Computed values

| Formula | Case | Functional | Remark | Result |
|---|---|---|---|---|
| an extra N atom in amorphous Ti37Al27C36 | in one cell, at the highest saddle of the easiest endless path, with nearby atoms Al 1.84, Ti 2.01, Al 2.08, Ti 2.47 Å away, without zero-point energy | DFT-r2SCAN | not checked against measurements; for H in metallic glasses such barriers are mostly above the measured ones; a learned potential made the glass | per-atom activation energy of the permeation coefficient with N2 gas as the reference state -0.56 eV |
| an extra F atom in amorphous WSi2 | in one cell, at the highest saddle of the easiest endless path, with nearby atoms Si 1.70, W 2.15, Si 2.49 Å away, without zero-point energy | DFT-r2SCAN | not checked against measurements; an unconverged hop may be higher; for H in metallic glasses such barriers are mostly above the measured ones; a learned potential made the glass | per-atom activation energy of the permeation coefficient with F2 gas as the reference state -0.31 eV |